Calculations on Ru4 Sn4 Sr3 [I$\bar{4}$3m] with r²SCAN yield a mean Bader atomic volume of strontium of 20.3 Å3, a mean Bader atomic volume of ruthenium of 21.6 Å3 and a mean Bader atomic volume of tin of 30.0 Å3.
With r²SCAN, we obtain for Mg11Ni4Sn9 [Cmmm] a mean Bader atomic volume of magnesium of 7.0 Å3, a mean Bader atomic volume of nickel of 23.7 Å3 and a mean Bader atomic volume of tin of 35.0 Å3.
Calculations on Nb4GaGeC2 [P-6m2] with r²SCAN yield a mean Bader atomic volume of niobium of 13.3 Å3, a mean Bader atomic volume of gallium of 19.7 Å3, a mean Bader atomic volume of germanium of 19.4 Å3 and a mean Bader atomic volume of carbon of 11.4 Å3.
Calculations on Bi1 O9 V3 [C222$_1$] with r²SCAN yield a mean Bader atomic volume of bismuth of 17.4 Å3, a mean Bader atomic volume of vanadium of 7.7 Å3 and a mean Bader atomic volume of oxygen of 17.2 Å3.
With r²SCAN, we obtain for Fe5Al3 [Cmmm] a mean Bader atomic volume of iron of 15.3 Å3 and a mean Bader atomic volume of aluminum of 7.9 Å3.
With r2SCAN+U, we obtain for F6 Mg2 Mn1 [P$\bar{3}$1m] a mean Bader atomic volume of magnesium of 4.4 Å3, a mean Bader atomic volume of manganese of 10.2 Å3 and a mean Bader atomic volume of fluorine of 14.1 Å3.
Calculations on BaNi5Si3 [Cmcm] with r²SCAN yield a mean Bader atomic volume of barium of 22.8 Å3, a mean Bader atomic volume of nickel of 13.2 Å3 and a mean Bader atomic volume of silicon of 14.1 Å3.
With r2SCAN+rVV10, we obtain for Rb2 Se1 Te2 Tl2 [C2/m] a mean Bader atomic volume of rubidium of 30.9 Å3, a mean Bader atomic volume of thallium of 32.6 Å3, a mean Bader atomic volume of tellurium of 51.8 Å3 and a mean Bader atomic volume of selenium of 40.5 Å3.